Calculated properties

BaH2SiP4O14 in P-1 was studied in HSE06, where its theoretical Eg (direct) equals 7.86 eV. B2 TlCl was studied in r2SCAN+rVV10, where its hole effective mass in the heaviest direction equals 0.46 mₑ, its splitting between the top two valence bands at the VBM equals 1.33 eV, its smallest vertical gap to the next band up among states near the conduction band edge equals 4.41 eV, its minimum splitting between the top two valence bands near the VBM equals 1.23 eV, its average effective mass of the heavier carrier equals 0.46 mₑ and its average effective mass m* of the heavier charge carrier relative to that of the lighter one equals 1.85. Measurements on TlCl (Pm-3m) find a hole mass of 0.98 m_e (CsCl structure, along perpendicular, polaron mass, X point).